Calculated properties

α-cristobalite SiO2(101) with 4.9 single silanols per nm², reaction O-SiHCl2* + OH → O-SiCl2* + H2O (hydrogen abstraction by a radical; following O-H* + SiHCl3 → O-SiHCl2* + HCl; the grafted Si is bonded to one O of the surface), 1.63 nm² cell | transition-state theory on HSE06-D3(BJ)//r2SCAN+rVV10 with a CCSD(T) cluster correction (remark: not checked against measurements; a higher saddle may lie on the way; depends by tenths of an eV on whether the radical is hydrogen-bonded; depends on whether the radical takes a hydrogen bond; the saddle covers only a later part of the step) | log10(r/s⁻¹) per free site from the gas at 1 Torr and 100 °C 5.1 | log10(r/s⁻¹) per free site from the gas at 1 Torr and 200 °C 4.7 | log10(r/s⁻¹) per free site from the gas at 1 Torr and 300 °C 4.5 | log10(r/s⁻¹) per free site from the gas at 1 Torr and 400 °C 4.4 | lg k (k in s⁻¹) from the initial state at 100 °C -8.3 | lg k (k in s⁻¹) from the initial state at 200 °C -4.0
Ge(111), with one H on each top Ge atom, reaction Ge-H* + AlMe3 → Ge-AlMe2* + CH4 (ligand exchange on a hydrogen-ended surface), 1.25 nm² cell | transition-state theory on HSE06-D3(BJ)//r2SCAN+rVV10 (remark: not checked against measurements) | log10(rate/s⁻¹) per free site from the gas at 1 Torr, 100 °C -4.5 | log10(rate/s⁻¹) per free site from the gas at 1 Torr, 200 °C -3.5 | log10(rate/s⁻¹) per free site from the gas at 1 Torr, 300 °C -2.9 | log10(rate/s⁻¹) per free site from the gas at 1 Torr, 400 °C -2.4 | log10(k/s⁻¹) from the adsorbed state at 100 °C 0.1 | log10(k/s⁻¹) from the adsorbed state at 200 °C 2.5